DFT results

[LDA] AuTiTl2 [P4/mmm]: energy of formation = 0.00 eV/atom
[rev-vdW-DF2] Sr2TeCl2 [P-3m1], on the lattice of Ca2TeCl2: bulk modulus = 62 GPa
[r2SCAN] AgAl3Ti [P3m1], at 20 GPa: density of states within about 0.2 eV of the Fermi level = 0.517 states/eV per atom
[GLLB-SC] CH3Cl3Sn [Pnma], +3.6% shear strain between [001] and [010]: hole mass (harmonic mean over directions) = 1.548 m_e
[HSE03] θ-NTa, -1.2% biaxial strain in the (10-10) plane: density of states within about 0.2 eV of the Fermi level = 0.023 states/eV per atom, energy relative to the unstrained cell = 8.524 meV/atom, mean in-plane stress, positive in tension = -10.84 GPa
[r2SCAN+SOC] Al2C2Ta [Immm], at 3 GPa: density of states within about 0.2 eV of the Fermi level = 0.339 states/eV per atom
[GAM] Bi2KO6Ru [R3], -3.6% biaxial strain in the (0001) plane: density of states within about 0.2 eV of the Fermi level = 0.197 states/eV per atom, spin polarisation near the Fermi level = -81.04 %, largest spin moment on one atom = 1.956 μB
[PBEsol] AlMn3Ta2 [Cmmm]: net moment = 0.29 μB/atom